Computed values

crystal  space group  system  method  density of states within about 0.2 eV of the Fermi energy [states/eV per atom]
TaNi  P4/nmm, tetragonal  (001) face, 5.8 Å film  DFT-PBEsol  1.643